Calculated properties

At the HSE06 hybrid DFT level, La on Al's site next to interstitial Cu in alpha-Al2O3 (R-3c) (charge 0, spin 1/2, about C1 symmetry, nucleus: Cu with 3 O at 1.95 to 2.00 Å and 1 Al at 2.17 Å, part of the defect and with the most spin) (remark: transition-metal guests' couplings missed their lab check; this charge is never the stable one) shows an isotropic ⁶³Cu HFCC of 2934 MHz and a ⁶³Cu anisotropic hyperfine constant b (A∥ = a + 2b) of 58.7 MHz.